Relaxed structures from a DFT study of interstitial Ti at the 90° Shockley partial in Ge (Fd-3m)

They can include metastable forms and reference structures, such as a clean host or a free molecule. Learned potentials proposed many of the starting structures, and made any amorphous part.

The defect in the dipole's cell (Ge576Ti, charge +2, net moment 2 μB), relaxed in r2SCAN:
577
Lattice="19.6782 -19.7375 0.0104 21.9969 19.7375 -0.0297 0 0 16.0607" pbc="T T T"
Ge 20.508 -16.857 0.015
Ge 22.789 -16.019 0.013
Ge 15.742 -13.562 0.011
Ge 22.697 -13.562 0.009
Ge 18.061 -12.736 0.013
Ge 24.975 -12.697 0.006
Ge 11.011 -10.281 0.014
Ge 18.023 -10.27 0.009
Ge 24.947 -10.255 0.002
Ge 20.346 -9.454 0.007
Ge 20.371 -6.993 0.007
Ge 15.734 -6.161 0.001
Ge 22.697 -6.175 0.002
Ge 29.576 -6.214 0.013
Ge 8.614 -6.143 0.008
Ge 29.613 -3.77 0.013
Ge 15.833 -3.691 0.002
Ge 22.789 -3.715 0.003
Ge 3.832 -2.878 0.02
Ge 18.206 -2.882 0.001
Ge 25.128 -2.915 -0.008
Ge 18.518 -0.43 0.009
Ge 1.132 0.414 0.032
Ge 20.852 0.418 -0.011
Ge 35.55 2.821 0.006
Ge 7.673 2.916 -0.005
Ge 21.144 2.869 0.001
Ge 14.356 3.018 0.016
Ge 23.49 3.707 -0.002
Ge 37.849 3.712 -0.007
Ge 16.659 3.762 0.002
Ge 16.72 6.198 0.005
Ge 23.602 6.167 -0.002
Ge 30.647 6.184 0.001
Ge 33.023 6.948 -0.012
Ge 19.024 7.004 -0.003
Ge 25.942 6.98 0.001
Ge 25.98 9.449 -0.004
Ge 12.159 9.453 -0.015
Ge 19.048 9.451 0
Ge 14.46 10.245 0.02
Ge 21.35 10.28 -0.008
Ge 28.313 10.263 0.006
Ge 21.318 12.736 -0.01
Ge 28.291 12.742 -0.006
Ge 16.725 13.498 -0.014
Ge 23.621 13.563 -0.012
Ge 23.527 16.022 -0.013
Ge 18.904 16.828 -0.013
Ge 31.928 -3.04 0.13
Ge 3.497 -0.415 0.082
Ge 7.95 0.448 0.072
Ge 30.618 3.68 0.065
Ge 14.439 12.677 0.051
Ge 13.925 0.64 0.275
Ge 32.52 -0.713 0.668
Ge 11.605 0.647 1.305
Ge 34.817 -0.627 1.759
Ge 11.042 2.999 1.841
Ge 12.201 -6.082 1.943
Ge 12.234 -3.577 1.875
Ge 8.716 7.062 1.937
Ge 17.055 -16.854 2.024
Ge 19.348 -16.014 2.025
Ge 19.238 -13.557 2.018
Ge 26.124 -13.529 1.999
Ge 14.522 -12.786 2.019
Ge 21.541 -12.734 2.015
Ge 14.508 -10.29 2.011
Ge 21.503 -10.277 2.011
Ge 28.377 -10.254 1.982
Ge 16.847 -9.461 2.019
Ge 30.691 -9.503 2.001
Ge 9.842 -9.432 2.026
Ge 23.807 -9.446 2.012
Ge 30.683 -7.084 2.009
Ge 16.876 -6.983 2.022
Ge 23.83 -6.995 2.011
Ge 9.846 -6.922 2.011
Ge 19.222 -6.173 2.017
Ge 26.142 -6.186 2.002
Ge 5.036 -3.688 2.034
Ge 19.323 -3.706 2.021
Ge 26.226 -3.733 2.008
Ge 28.545 -2.953 2.028
Ge 35.228 -3.024 2.011
Ge 21.673 -2.881 2.011
Ge 7.357 -2.827 2.043
Ge 14.679 -2.818 1.987
Ge 28.774 -0.49 1.986
Ge 21.95 -0.426 1.994
Ge 17.49 0.422 2.039
Ge 24.319 0.418 1.967
Ge 39.381 0.421 1.992
Ge 4.265 2.885 2.015
Ge 17.715 2.878 2.014
Ge 24.64 2.869 1.997
Ge 34.229 3.555 1.997
Ge 20.036 3.705 2.011
Ge 27.03 3.666 2.026
Ge 6.51 3.767 1.98
Ge 13.271 3.895 1.997
Ge 27.117 6.146 2.001
Ge 34.176 6.072 1.997
Ge 20.142 6.161 2.006
Ge 13.298 6.3 2.01
Ge 15.608 7.029 2.013
Ge 22.46 6.996 2.005
Ge 29.509 9.44 2.012
Ge 15.613 9.456 2.023
Ge 22.498 9.457 2.003
Ge 17.905 10.274 2.008
Ge 24.819 10.281 2.002
Ge 17.871 12.718 2.007
Ge 24.797 12.747 2
Ge 20.156 13.55 2
Ge 27.116 13.58 2.002
Ge 20.059 16 1.993
Ge 22.336 16.844 1.992
Ge 22.027 19.306 2.004
Ge 32.972 -6.299 2.097
Ge 15.176 -0.387 2.085
Ge 4.67 0.433 2.089
Ge 31.781 2.784 2.111
Ge 29.48 6.932 2.053
Ge 32.968 -3.875 2.153
Ge 7.085 -0.356 2.197
Ge 31.125 0.338 2.479
Ge 11.741 -0.358 3.609
Ge 11.132 -2.766 3.91
Ge 38.195 -0.443 3.939
Ge 35.786 0.365 3.853
Ge 9.886 3.851 3.862
Ge 9.872 6.274 3.921
Ge 20.517 -16.852 4.033
Ge 22.795 -16.011 4.032
Ge 15.736 -13.579 4.023
Ge 22.692 -13.561 4.024
Ge 18.056 -12.748 4.024
Ge 24.979 -12.732 4.017
Ge 11.01 -10.298 4.028
Ge 18.025 -10.282 4.022
Ge 24.938 -10.29 4.015
Ge 20.346 -9.462 4.02
Ge 27.231 -9.475 3.998
Ge 13.34 -9.426 4.009
Ge 20.376 -7.001 4.019
Ge 27.23 -7.049 4.011
Ge 13.353 -6.922 3.986
Ge 29.54 -6.32 4.012
Ge 22.696 -6.173 4.017
Ge 8.684 -6.054 4.031
Ge 15.716 -6.131 4.027
Ge 29.564 -3.914 4.029
Ge 36.343 -3.777 4.045
Ge 15.788 -3.65 4.035
Ge 22.797 -3.715 4.014
Ge 8.672 -3.532 4.023
Ge 3.803 -2.889 4.031
Ge 18.182 -2.866 4.03
Ge 25.121 -2.895 4.011
Ge 3.479 -0.425 4.039
Ge 25.353 -0.438 3.99
Ge 1.153 0.424 4.014
Ge 20.866 0.416 4.04
Ge 27.667 0.394 3.965
Ge 28.168 2.818 4.045
Ge 35.506 2.831 3.995
Ge 14.292 2.906 3.981
Ge 21.157 2.87 4.015
Ge 7.62 3.015 4.015
Ge 16.604 3.708 4.018
Ge 23.504 3.704 4.01
Ge 37.827 3.691 3.993
Ge 16.697 6.16 4.018
Ge 23.615 6.17 4.007
Ge 33.007 6.929 4.014
Ge 19.006 6.98 4.012
Ge 25.958 6.988 4.009
Ge 12.159 7.067 4.014
Ge 19.037 9.431 4.01
Ge 12.153 9.485 4.021
Ge 26 9.466 4.005
Ge 14.467 10.236 4.038
Ge 21.339 10.268 4.011
Ge 28.338 10.298 4.014
Ge 21.309 12.724 4.008
Ge 28.34 12.795 4.004
Ge 16.723 13.517 4.023
Ge 23.61 13.552 4.005
Ge 23.507 16.008 3.999
Ge 18.91 16.843 3.998
Ge 18.496 -0.414 4.087
Ge 14.035 0.444 4.065
Ge 30.614 3.561 4.144
Ge 30.657 6.076 4.074
Ge 14.454 12.658 4.073
Ge 31.799 -3.034 4.168
Ge 8.048 0.627 4.301
Ge 31.221 -0.702 4.78
Ge 10.358 0.638 5.342
Ge 28.896 -0.656 5.78
Ge 39.357 0.411 5.95
Ge 10.92 2.979 5.87
Ge 17.026 -16.864 6.037
Ge 19.328 -16.028 6.039
Ge 19.227 -13.568 6.036
Ge 26.122 -13.514 6.039
Ge 14.56 -12.738 6.029
Ge 21.531 -12.745 6.033
Ge 14.531 -10.26 6.014
Ge 21.492 -10.288 6.031
Ge 28.384 -10.264 6.001
Ge 23.796 -9.464 6.022
Ge 30.683 -9.468 6.036
Ge 9.84 -9.441 6.036
Ge 16.864 -9.447 6.026
Ge 16.892 -6.978 6.023
Ge 23.813 -7.017 6.026
Ge 30.679 -7.047 6.044
Ge 9.846 -6.936 6.033
Ge 19.234 -6.17 6.025
Ge 26.119 -6.215 6.018
Ge 12.194 -6.091 6.01
Ge 26.174 -3.78 6.024
Ge 5.018 -3.711 6.028
Ge 19.341 -3.709 6.024
Ge 12.222 -3.588 5.985
Ge 28.476 -3.037 6.011
Ge 21.688 -2.878 6.023
Ge 35.177 -2.928 6.027
Ge 7.319 -2.823 6.02
Ge 34.911 -0.461 5.958
Ge 21.985 -0.426 6.034
Ge 24.319 0.422 6.017
Ge 4.27 2.898 6.03
Ge 17.702 2.87 6.028
Ge 24.632 2.874 6.021
Ge 13.231 3.74 5.998
Ge 20.032 3.697 6.021
Ge 27.003 3.69 6.028
Ge 34.322 3.672 6.03
Ge 6.52 3.79 6.043
Ge 34.237 6.147 6.017
Ge 13.265 6.186 6.006
Ge 20.14 6.158 6.019
Ge 27.11 6.159 6.02
Ge 8.732 7.041 5.956
Ge 15.573 6.983 6.026
Ge 22.463 6.984 6.017
Ge 29.465 6.959 6.045
Ge 15.596 9.422 6.041
Ge 22.498 9.446 6.016
Ge 29.502 9.451 6.023
Ge 17.896 10.242 6.018
Ge 24.818 10.268 6.015
Ge 17.874 12.684 6.015
Ge 24.791 12.734 6.01
Ge 20.151 13.552 6.013
Ge 27.108 13.561 6.01
Ge 20.065 16.009 6.01
Ge 22.344 16.849 6.008
Ge 22.043 19.315 5.985
Ge 32.979 -6.278 6.082
Ge 32.962 -3.855 6.133
Ge 14.634 -2.816 6.068
Ge 6.803 -0.386 6.131
Ge 4.5 0.431 6.071
Ge 17.322 0.426 6.099
Ge 32.002 2.799 6.134
Ge 14.895 -0.349 6.204
Ge 32.64 0.393 6.422
Ge 10.228 -0.391 7.621
Ge 10.853 -2.803 7.916
Ge 27.927 0.348 7.874
Ge 36.046 0.38 7.935
Ge 9.889 3.839 7.912
Ge 20.505 -16.857 8.049
Ge 22.787 -16.019 8.046
Ge 15.74 -13.563 8.043
Ge 22.696 -13.562 8.041
Ge 18.058 -12.736 8.044
Ge 24.974 -12.697 8.038
Ge 11.011 -10.292 8.045
Ge 18.023 -10.27 8.04
Ge 24.946 -10.255 8.034
Ge 13.348 -9.453 8.024
Ge 20.346 -9.452 8.038
Ge 27.248 -9.44 8.009
Ge 13.38 -6.965 8.001
Ge 20.374 -6.99 8.039
Ge 27.267 -7.001 8.025
Ge 15.734 -6.16 8.033
Ge 22.698 -6.168 8.034
Ge 29.574 -6.202 8.047
Ge 8.614 -6.144 8.038
Ge 36.333 -3.804 8.006
Ge 8.53 -3.668 8.028
Ge 15.835 -3.691 8.033
Ge 22.801 -3.707 8.035
Ge 18.209 -2.881 8.033
Ge 25.132 -2.883 8.028
Ge 18.527 -0.429 8.041
Ge 25.51 -0.439 7.964
Ge 38.347 -0.441 7.989
Ge 20.863 0.415 8.024
Ge 28.207 2.813 7.988
Ge 35.533 2.818 8.035
Ge 7.673 2.916 8.026
Ge 21.15 2.868 8.03
Ge 14.356 3.017 8.046
Ge 23.495 3.702 8.028
Ge 37.834 3.709 8.027
Ge 16.659 3.762 8.033
Ge 30.654 6.092 8.035
Ge 16.72 6.197 8.034
Ge 23.607 6.163 8.027
Ge 9.864 6.26 7.966
Ge 33.001 6.941 8.017
Ge 12.162 7.034 8.009
Ge 19.024 7.004 8.028
Ge 25.947 6.977 8.029
Ge 25.982 9.445 8.026
Ge 12.157 9.455 8.017
Ge 19.048 9.452 8.03
Ge 14.46 10.242 8.047
Ge 21.35 10.28 8.022
Ge 28.316 10.258 8.033
Ge 21.317 12.737 8.02
Ge 28.292 12.738 8.023
Ge 16.724 13.499 8.012
Ge 23.621 13.563 8.019
Ge 23.526 16.023 8.018
Ge 18.902 16.83 8.013
Ge 29.61 -3.758 8.056
Ge 3.831 -2.878 8.051
Ge 3.494 -0.415 8.115
Ge 1.127 0.414 8.066
Ge 7.95 0.448 8.104
Ge 30.616 3.591 8.057
Ge 14.439 12.673 8.076
Ge 31.92 -2.999 8.168
Ge 13.926 0.64 8.305
Ge 32.492 -0.66 8.679
Ge 11.605 0.647 9.334
Ge 34.788 -0.644 9.751
Ge 12.234 -3.578 9.905
Ge 11.043 2.999 9.871
Ge 19.236 -13.559 10.049
Ge 26.124 -13.529 10.029
Ge 14.51 -12.793 10.048
Ge 21.539 -12.734 10.046
Ge 14.505 -10.296 10.04
Ge 21.503 -10.277 10.042
Ge 28.376 -10.253 10.013
Ge 16.844 -9.464 10.05
Ge 30.688 -9.498 10.033
Ge 23.807 -9.443 10.043
Ge 30.681 -7.078 10.041
Ge 23.833 -6.992 10.041
Ge 9.846 -6.925 10.041
Ge 19.222 -6.172 10.048
Ge 26.144 -6.175 10.033
Ge 12.2 -6.083 9.973
Ge 26.236 -3.721 10.035
Ge 35.229 -3.029 10.032
Ge 21.678 -2.878 10.041
Ge 14.679 -2.818 10.017
Ge 28.801 -0.454 10.004
Ge 21.974 -0.424 10.027
Ge 24.349 0.406 9.979
Ge 39.365 0.418 10.022
Ge 4.266 2.885 10.046
Ge 17.717 2.878 10.044
Ge 24.652 2.859 10.022
Ge 34.178 3.538 10.025
Ge 20.038 3.704 10.039
Ge 27.04 3.653 10.011
Ge 6.51 3.767 10.011
Ge 13.271 3.895 10.027
Ge 27.125 6.132 10.023
Ge 34.165 6.058 10.018
Ge 20.143 6.161 10.035
Ge 13.298 6.3 10.04
Ge 15.608 7.029 10.042
Ge 22.462 6.995 10.032
Ge 8.716 7.063 9.968
Ge 29.509 9.431 10.039
Ge 22.499 9.456 10.033
Ge 17.904 10.275 10.037
Ge 24.82 10.278 10.031
Ge 17.869 12.719 10.035
Ge 24.797 12.745 10.03
Ge 20.155 13.552 10.029
Ge 27.116 13.579 10.029
Ge 20.057 16.002 10.02
Ge 22.334 16.845 10.023
Ge 22.016 19.306 10.038
Ge 17.045 -16.856 10.055
Ge 19.341 -16.016 10.058
Ge 9.84 -9.435 10.053
Ge 16.876 -6.984 10.052
Ge 32.975 -6.307 10.12
Ge 5.036 -3.689 10.064
Ge 19.328 -3.705 10.052
Ge 28.548 -2.916 10.07
Ge 7.357 -2.828 10.073
Ge 15.178 -0.387 10.115
Ge 4.669 0.433 10.12
Ge 17.492 0.422 10.068
Ge 31.721 2.769 10.123
Ge 29.486 6.927 10.053
Ge 15.613 9.455 10.051
Ge 32.974 -3.89 10.158
Ge 7.084 -0.357 10.228
Ge 31.102 0.364 10.372
Ge 11.741 -0.357 11.638
Ge 11.132 -2.766 11.94
Ge 35.749 0.348 11.854
Ge 9.887 3.85 11.892
Ge 15.729 -13.586 12.049
Ge 24.98 -12.73 12.047
Ge 24.94 -10.286 12.045
Ge 20.345 -9.463 12.05
Ge 27.232 -9.47 12.028
Ge 13.338 -9.428 12.038
Ge 20.377 -7.002 12.049
Ge 27.235 -7.042 12.038
Ge 13.352 -6.923 12.015
Ge 29.541 -6.304 12.046
Ge 22.698 -6.171 12.047
Ge 22.803 -3.714 12.043
Ge 25.126 -2.889 12.038
Ge 25.376 -0.436 12.02
Ge 38.174 -0.445 11.973
Ge 1.149 0.423 12.045
Ge 27.697 0.383 12.008
Ge 28.156 2.814 12.05
Ge 35.48 2.816 12.008
Ge 14.293 2.906 12.011
Ge 21.158 2.869 12.044
Ge 7.622 3.014 12.044
Ge 16.605 3.709 12.047
Ge 23.505 3.702 12.026
Ge 37.809 3.683 12.025
Ge 16.697 6.162 12.049
Ge 23.615 6.168 12.034
Ge 9.873 6.273 11.951
Ge 33 6.927 12.034
Ge 19.006 6.981 12.041
Ge 25.959 6.981 12.027
Ge 12.16 7.066 12.044
Ge 19.037 9.432 12.04
Ge 12.153 9.484 12.049
Ge 26.001 9.462 12.034
Ge 21.339 10.268 12.04
Ge 28.337 10.299 12.035
Ge 21.308 12.725 12.037
Ge 28.339 12.796 12.032
Ge 23.609 13.551 12.035
Ge 23.506 16.008 12.029
Ge 18.908 16.843 12.028
Ge 20.517 -16.852 12.061
Ge 22.795 -16.011 12.062
Ge 22.693 -13.56 12.054
Ge 18.051 -12.753 12.054
Ge 11.009 -10.299 12.055
Ge 18.022 -10.286 12.051
Ge 8.684 -6.054 12.059
Ge 15.715 -6.132 12.057
Ge 29.569 -3.894 12.058
Ge 36.344 -3.78 12.065
Ge 15.787 -3.651 12.064
Ge 8.672 -3.533 12.053
Ge 3.802 -2.889 12.061
Ge 18.182 -2.867 12.059
Ge 3.476 -0.426 12.069
Ge 18.496 -0.414 12.116
Ge 14.035 0.445 12.094
Ge 20.868 0.415 12.061
Ge 30.582 3.588 12.141
Ge 30.646 6.093 12.092
Ge 14.468 10.233 12.067
Ge 14.455 12.653 12.097
Ge 16.722 13.515 12.053
Ge 31.82 -3.05 12.172
Ge 8.05 0.626 12.331
Ge 31.311 -0.683 12.63
Ge 10.359 0.638 13.372
Ge 29.039 -0.596 13.806
Ge 10.921 2.979 13.9
Ge 14.523 -10.269 14.043
Ge 28.385 -10.265 14.029
Ge 26.133 -6.198 14.046
Ge 12.194 -6.09 14.039
Ge 26.206 -3.755 14.044
Ge 12.221 -3.587 14.015
Ge 28.511 -2.979 14.046
Ge 21.685 -2.882 14.049
Ge 7.319 -2.823 14.05
Ge 34.942 -0.473 14.009
Ge 24.303 0.429 14.019
Ge 39.35 0.408 13.977
Ge 24.618 2.879 14.05
Ge 13.232 3.74 14.028
Ge 20.033 3.697 14.048
Ge 26.99 3.689 14.023
Ge 34.223 6.132 14.038
Ge 13.266 6.185 14.036
Ge 20.14 6.158 14.049
Ge 8.732 7.041 13.986
Ge 22.463 6.985 14.043
Ge 22.498 9.446 14.045
Ge 17.896 10.242 14.049
Ge 24.819 10.266 14.042
Ge 17.873 12.685 14.046
Ge 24.791 12.733 14.039
Ge 20.151 13.551 14.044
Ge 27.108 13.561 14.039
Ge 20.063 16.008 14.04
Ge 22.343 16.848 14.039
Ge 22.04 19.314 14.015
Ge 17.027 -16.866 14.061
Ge 19.329 -16.027 14.066
Ge 19.228 -13.567 14.064
Ge 26.123 -13.514 14.069
Ge 14.554 -12.752 14.057
Ge 21.533 -12.742 14.063
Ge 21.496 -10.284 14.06
Ge 16.86 -9.454 14.055
Ge 23.801 -9.456 14.052
Ge 30.685 -9.471 14.065
Ge 9.84 -9.439 14.062
Ge 30.681 -7.051 14.07
Ge 16.888 -6.983 14.052
Ge 23.823 -7.006 14.054
Ge 9.845 -6.933 14.063
Ge 32.983 -6.29 14.11
Ge 19.231 -6.174 14.054
Ge 32.967 -3.869 14.144
Ge 5.018 -3.711 14.058
Ge 19.336 -3.712 14.053
Ge 35.182 -2.945 14.059
Ge 14.634 -2.816 14.097
Ge 21.971 -0.429 14.063
Ge 4.502 0.431 14.099
Ge 17.319 0.427 14.126
Ge 31.949 2.803 14.131
Ge 4.272 2.898 14.059
Ge 17.702 2.871 14.058
Ge 34.314 3.644 14.07
Ge 6.522 3.79 14.073
Ge 27.099 6.162 14.052
Ge 15.573 6.984 14.058
Ge 29.448 6.977 14.05
Ge 15.596 9.423 14.073
Ge 29.497 9.467 14.053
Ge 6.804 -0.386 14.16
Ge 14.893 -0.348 14.233
Ge 32.627 0.351 14.386
Ge 10.229 -0.391 15.651
Ge 10.853 -2.803 15.947
Ge 27.828 0.345 15.921
Ge 9.89 3.838 15.942
Ge 27.249 -9.442 16.037
Ge 13.379 -6.963 16.03
Ge 36.333 -3.804 16.046
Ge 25.413 -0.463 15.995
Ge 38.356 -0.443 16.027
Ge 36.053 0.387 15.985
Ti 30.451 1.009 16.038
Ge 28.149 2.857 16.033
Ge 9.865 6.26 15.995
Ge 12.163 7.032 16.038
Ge 13.352 -9.452 16.054
Ge 27.267 -7.003 16.053
Ge 8.53 -3.667 16.058
